[PBEsol ΔSCF on r2SCAN+rVV10 geometries] hydroxylated m-ZrO2(-111) at a bridging OH coverage of 4.5 nm⁻², surface Zr atom (bonded to 6 O, and to O of the adsorbate; 1.5 Å below the adsorbate-free surface's top heavy atom) beside the adsorbed product of the step O-Zr(NEtMe)3* + H2O → O-Zr(NEtMe)2(OH)* + HNEtMe (earlier: Zr(NEtMe)4 binds at O-H and loses NEtMe as HNEtMe), adsorbed at an areal density of 0.75/nm² (remark: its lab check passed, but had no case like this; its calibration, in a metal, may not carry over; the product may have lower forms; less sure for a transition metal in a compound): core-level Zr 3d5/2 binding energy (from the vacuum level of the adsorbate-free surface, calibrated to one measured line) = 185.78 eV